Simulation summary

| formula | system | functional | remark | result |
|---|---|---|---|---|
| Ru(0001) surface with a 1/4 ML p(2×2) oxygen adlayer in hcp hollow sites | surface Ru atom (bonded to 9 Ru, and to S of the adsorbate; 1.1 Å below the adsorbate-free surface's top heavy atom) beside intact adsorbed BuSH, coverage 0.99 per nm² | PBEsol ΔSCF on r2SCAN+rVV10 geometries | its lab check passed, but had no case like this | core-level Ru 3d5/2 binding energy (from the Fermi level, calibrated to one measured line) 279.69 eV; core-level Ru 3d5/2 binding-energy shift (relative to the substrate's own line) -0.30 eV |
| clean RuAl(110) | surface Ru atom (bonded to 6 Al and 4 Ru, and to Cl of the adsorbate; 0.1 Å above the adsorbate-free surface's top heavy atom; one of 2 alike) beside reacted BCl3 (split into BCl2 (on Ru) and Cl (on Al and Ru)), coverage 1.00 per nm² | r2SCAN ΔSCF on r2SCAN+rVV10 geometries | its lab check passed, but had no case like this; its calibration, in a metal, may not carry over; other products may be lower | core-level Ru 3d5/2 binding energy (from the Fermi level, calibrated to one measured line) 278.66 eV |